Crystal  Theory  Remark  Surface reaction energy ΔE, each adsorbate in its own cell [eV]
CH3C(C)CHC(CH2)CH2* → CH3C(C)CC(CH2)CH2* + H* on Ru(10-15)  r²SCAN+rVV10//rev-vdW-DF2  not checked against measurements  0.05